crystal & case & theory & remark & result \\
\hline
the gas-phase dissociative ionization e⁻ + Te(tBu)Cl → TeCl⁺ + tBu + 2 e⁻ & - & r²SCAN-D4//ωB97X-D3(BJ) & not checked against measurements & Eth (thermochemical, 0 K) 10.60 eV \\
system of one Si atom and a single unsupported 1H-WS2 sheet without defects & in the landing configuration & RPBE-D3(0) on r²SCAN+rVV10 geometries & - & net magnetic moment 2 μ_B \\
monoclinic zirconium oxide & F–Ti defect pair (F_O–Ti_Zr), charge -1, spin 1, on the O site with 3 Zr at a mean 2.09 Å, about C1 symmetry, nucleus: O with 3 Zr at 2.12 to 2.20 Å and 1 Ti at 2.29 Å, 2.29 Å from the atom with the most spin & HSE & the sign means little, as η is near 1 & ¹⁷O NQCC -0.67 MHz; quadrupolar asymmetry parameter ηQ 0.93 \\
single indium adatom at an A-type step, with its square microfacet, on Ru(0001) & - & RPBE & the same calculation in r2SCAN+rVV10 missed its lab check on metal adatoms & adsorption energy at the step foot, relative to the free atom (negative = bound) -3.437 eV \\